{"formula": "interstitial C near the interface of nitrided SiO2 on 4H-SiC(11-20)", "case": "0.9 Å into the 4H-SiC from interface 2, bonded to 1 C + 2 Si at charge +2, bonded to 4 Si at charge -2", "xc": "r2SCAN", "remark": "one site in one model; a metastable level in HSE06; the defect moves or rebonds away from this site; not converged with the cell's size; the same calculation in HSE06 missed its lab check", "thermodynamic transition level ε(0/-1) relative to the 4H-SiC valence band maximum [eV]": 1.98, "thermodynamic transition level ε(-1/-2) relative to the 4H-SiC valence band maximum [eV]": 1.57}
{"formula": "β-gallium oxide", "case": "Al incorporated on the Ga sublattice adjacent to Zn incorporated on the Ga sublattice, charge 0, spin 1/2, on the Ga site with 4 O at a mean 1.84 Å and the Ga site with 6 O at a mean 2.00 Å, about C1 symmetry, nucleus: O with 3 Ga at 1.86 to 2.00 Å, 2.45 Å from the atom with the most spin", "xc": "HSE06", "isotropic ¹⁷O hyperfine constant A_iso [MHz]": -41.8, "¹⁷O dipolar hyperfine coupling T (A∥ = a_iso + 2T) [MHz]": -32.8, "quadrupolar coupling constant χ of oxygen-17 [MHz]": 2.04, "asymmetry of the EFG tensor": 0.08, "Voronoi atomic spin population ρ [electrons]": 0.191, "l = 0 projected spin population in the atom's PAW sphere [electrons]": 0.006}
{"formula": "(101) surface of α-cristobalite SiO₂ with a single-silanol density of 4.9 nm⁻²", "case": "In atom (in C4H10InO3; bonded to O and C, and to 2 O of the surface) of the adsorbed product of the step O-InEt2* + O3 → O-InEt(OOOEt)* (earlier: InEt3 binds at O-H and loses Et as C2H6), coverage 0.61 per nm²", "xc": "r2SCAN ΔSCF on r2SCAN+rVV10 geometries", "remark": "its lab check passed, but had no case like this; its calibration, in a metal, may not carry over; the product may have lower forms", "In 3d5/2 binding energy (referenced to the vacuum level of the adsorbate-free surface, calibrated to one measured line) [eV]": 450.92}
{"formula": "N2H4 adsorbed on Ru(10-15) precovered with 1.8 acac per nm²", "case": "1.69 nm² cell, acac: acetylacetonate", "xc": "optB88-vdW//rev-vdW-DF2", "remark": "the same calculation in rev-vdW-DF2 missed its lab check on clean surfaces; the clean surface's cell may differ in width", "E_ads − E_ads(clean surface), positive if weaker [eV]": -0.45}
{"formula": "silicon-doped Hf₀.₂₅Zr₀.₇₅O₂, antipolar orthorhombic phase (Pbca), dopant concentration 6.25% of cation sites", "case": "stress-free, one quasi-random Zr23Hf7Si2O64 cell", "xc": "PBEsol", "remark": "not checked against measurements", "min(apc, bpc, cpc) [Å]": 4.998, "intermediate pseudocubic lattice parameter [Å]": 5.061, "largest pseudocubic lattice parameter [Å]": 5.201}
{"formula": "isolated Cu adatom on Al(111) under 1.5% biaxial compressive strain", "xc": "r2SCAN+rVV10", "nearest-neighbor Al distance at the lowest-energy site [Å]": 2.38, "height above the topmost atom of the clean surface at the most stable adsorption site [Å]": 1.68, "adatom local spin magnetic moment, magnitude, by Hirshfeld analysis at the energetically most favourable site [μB]": 0.00, "energy in the hcp hollow less that in the fcc hollow [eV]": -0.005}
{"formula": "Si-rich a-SiN:H with 13 at.% H (Si₅₂N₅₆H₁₆ model)", "case": "one N2 molecule, at one cell's bottleneck, in a ring of 6 Si and 3 N atoms, centred 1.44 Å from the nearest atom of the undisturbed glass, closest contact N to N 2.18 Å", "xc": "r2SCAN on r2SCAN+rVV10 geometries", "remark": "not checked against measurements; the glass is a bond-switching model; for the intact gas, which may also react with the glass; the gas is partly an ion, which semilocal DFT favours", "ETS − E_gas for permeation (TS: highest point of the easiest path through the glass, gas: free-gas reference state) [eV]": 5.07, "ETS − E_min for diffusion (TS: highest point of the easiest path through the glass, min: lowest-energy site) [eV]": 4.50}
{"formula": "hydroxylated (001) surface of anatase TiO₂ with 4.7 terminal OH groups per nm²", "case": "surface O atom (bonded to 2 Ti, and to Mo of the adsorbate; 1.1 Å below the adsorbate-free surface's top heavy atom) beside the adsorbed product of the step O-H* + MoO2Cl2 → O-MoO2Cl* + HCl, coverage 0.78 per nm²", "xc": "HSE06 ΔSCF on r2SCAN+rVV10 geometries", "remark": "its lab check passed, but had no case like this; the real surface's full reconstruction is left out; the product may have lower forms", "O 1s binding energy (referenced to the vacuum level of the adsorbate-free surface, calibrated to one measured line) [eV]": 536.18, "O 1s binding energy shift relative to the substrate peak [eV]": 0.42}
{"formula": "ordered Hf₀.₅Zr₀.₅O₂", "sg": "P1̄, no. 2", "case": "Fe incorporated on the Zr sublattice, an ordered alloy", "xc": "r2SCAN with HSE06 band edges", "remark": "less sure for a partly filled d or f shell; the host's gap may be too narrow; this method missed its lab check", "trap level Et − Ev (-/2-) [eV]": 3.71, "trap depth Ec − Et (-/2-) [eV]": 1.67}
{"formula": "cerium-doped Hf₀.₅Zr₀.₅O₂, antipolar orthorhombic phase (Pbca), dopant concentration 12.5% of cation sites", "case": "clamped to the polar phase's (001) plane at -2% biaxial strain, in its own lowest orientation, one quasi-random Hf14Zr14Ce4O64 cell", "xc": "LDA", "remark": "not checked against measurements", "min(apc, bpc, cpc) [Å]": 4.949, "intermediate pseudocubic lattice parameter [Å]": 5.125, "largest pseudocubic lattice parameter [Å]": 5.242}
{"formula": "stepped Si(001)-(2×1) with rebonded SB steps, H-terminated except at the reaction site", "case": "reaction C2H4(g) → C2H4* (addition to dangling bonds; one C atom bonds to each site) at the two atoms of the upper terrace's last dimer (bare Si and bare Si), 4.73 nm² cell", "xc": "rev-vdW-DF2//r2SCAN+rVV10", "remark": "not checked against measurements", "energy of adsorption before reaction, with negative values for bound states [eV]": -0.47, "reaction energy from separated reactants to product [eV]": -2.15}
{"formula": "amorphous In-Ga-Zn oxide (In:Ga:Zn = 2:3:1)", "case": "In atom (neighbours O at 2.12, 2.14, 2.15, 2.19, 2.29 and 2.45 Å; nearest metal Ga at 3.16 Å; 2.88 Å from the defect) at interstitial H (charge +1; as a hydroxyl; nearest metals Ga at 2.5 Å, Zn at 2.6 Å, Zn at 2.8 Å, In at 2.9 Å and In at 2.9 Å)", "xc": "r2SCAN", "remark": "not checked against measurements; a learned potential made the glass; without the cell's charged background, about 0.2 eV higher per unit of positive charge; with the core hole its sign may differ", "initial-state chemical shift of the In 1s binding energy from its mean in the defect-free film [eV]": 0.24, "initial-state In 1s core-level shift (CLS) from the same atom's binding energy in the pristine structure [eV]": 0.31}